Simulation summary

CsLiMgS2 [C2/m] by MACE-MPA-0 (machine-learned potential) => bulk elastic modulus 23 GPa
HfTaCSb [P-6m2] by GGA-PBEsol => bulk elastic modulus 174 GPa